Calculations on the orthorhombic CaMn2NP (100) surface (space group Cmcm) (d_slab = 5.3 Å) with GGA-PBEsol yield a magnetic moment per atom of 0.61 μB/atom.
Calculations on Ba-site La (LaBa) in monoclinic Ba2ThAg2Se5 (space group C2/m) (1 out of 6) with HSE yield a theoretical max. energy gap near E_F of 1.362 eV and a theoretical energy of the lowest unoccupied state relative to the highest occupied state of 0.000 eV.
With HSE, we obtain for a neutral S vacancy (VS) (site 7 of 8) in a sheet of SnTiNb2S8 (36 atoms per supercell) an average DOS within approximately ±0.4 eV of the Fermi level of 0.164 states/eV per atom.
With revM11, we obtain for tiemannite (HgSe) a theoretical energy gap of 3.34 eV. As measured, it has a band gap of 0.0 eV (zero-gap material).
Calculations on monoclinic Y8CoIr3Pd2 (space group Pm) with PET-OMat-S (machine-learned potential) yield a v_t (polycrystal) of 1.944 km s⁻¹ and a Debye temperature (elastic) of 229.1 K.
Calculations on the cubic IrCo2Ga (110) surface (space group F-43m) (d_slab = 6.2 Å) with GGA-PBEsol yield a theoretical energy gap of 0.00 eV.
Calculations on a neutral Se vacancy (VSe) in a sheet of Ta2Te2Se (30-site supercell, all Δμ = 0 relative to the elemental phases) with GGA-PBEsol yield an E_form of 3.05 eV.
With r2SCAN+rVV10, we obtain for the tetragonal Zr2Ge (100) surface (space group P4/nmm) (d_slab = 9.8 Å) a theoretical energy gap of 0.00 eV.